Computed values

Crystal; Space group; Case; Functional; Result
delafossite copper aluminum oxide; R-3m; +1.6% strain along [11-20], no Poisson relaxation; PBEsol; "E_strain 2.289 meV per atom; longitudinal stress in uniaxial tension (+) or compression (−) 4.539 GPa"
L12 Ru3Nb; -; -2.4% biaxial strain parallel to (111); PET-OMat-S (machine-learned potential); cell volume per atom 14.4 Å³/atom
SnTiTe4; P3m1; -; vdW-DF3-opt1; cell volume per atom 29.3 Å³/atom
AlGa2B3N2P4; Cm; +1.5% biaxial strain parallel to (001); r²SCAN; cell volume per atom 13.4 Å³/atom